| Formula | Case | Functional | Remark | Result |
|---|---|---|---|---|
| TiN(111) with a full monolayer of O at the next-layer N lattice sites and 1/3 ML H bonded to O | reaction O-H* + Ru(cymene)(chd) → O-Ru(cymene)(chd·H)* (Ru(cymene)(chd) = (1,3-cyclohexadiene)(p-cymene)ruthenium), cell footprint 0.93 nm² | RPBE//r²SCAN+rVV10 | r2SCAN+rVV10 missed its lab check on barriers; a higher saddle may lie on the way; crowded by its periodic images | activation barrier relative to the adsorbed state 1.93 eV; saddle-point energy relative to the isolated reactants 2.30 eV |
| β-Si3N4(0001) with 6.0 OH and 6.0 NH per nm², carrying the product of O-H* + RuCpEt(CO)2 → O-Ru(C5H5)(CO)2* + C2H6 | H2 adsorbed, 1.50 nm² cell | rev-vdW-DF2//r²SCAN+rVV10 | not checked against measurements; the slab has a lower form | molecular adsorption energy (negative if bound) -0.08 eV |
| hydroxylated m-HfO2(-111) (2.3 terminal OH/nm², 2.3 bridging OH/nm²) | bis(ethylcyclopentadienyl)ruthenium adsorbed on a full inhibitor layer of (dimethylamino)trimethylsilane (bound by SiMe3(NMe2) + H* → SiC3H9* + C2H7N; 3.1 per nm²), less one molecule per cell,, cell footprint 1.31 nm² | r²SCAN+rVV10 | not checked against measurements; the reference layer relaxed to a lower form | molecular adsorption energy (negative if bound) -0.71 eV |
| clean (0001) facet of Ru | reaction Hf(NMe2)4 → Hf(NMe2)3* + NMe2* (Hf(NMe2)4 = tetrakis(dimethylamido)hafnium) at a full inhibitor layer of benzenethiol (bound by PhSH → C6H5S* + ½ H2; 1.9 per nm²), cell footprint 1.57 nm² | r²SCAN+rVV10 | an unconfirmed saddle; the inhibitors move aside, over an unknown barrier | transition-state Bader charge of the reacting Ru atom 0.23 e; transition-state Bader charge of the reacting Hf atom 2.35 e; transition-state Bader charge of the reacting N atom -1.13 e |